First-principles data

ZnY2 in P4/mmm | r2SCAN | ρλ along the c-axis: 31.69 10⁻¹⁶ Ω m²
zirconium tin nitride (Zr₂SnN) in R3m, No. 160 | r2SCAN (remark: doubtful) | ρλ along the c-axis: 33.18 10⁻¹⁶ Ω m²
Zr-Cu-In compound ZrCuIn in P6₃/mmc, No. 194 | r2SCAN | ρλ along the c-axis: 35.14 10⁻¹⁶ Ω m²
strontium scandium ruthenium germanide (SrScRu₂Ge₂) in P4mm, No. 99 | r2SCAN | ρλ along the c-axis: 30.68 10⁻¹⁶ Ω m²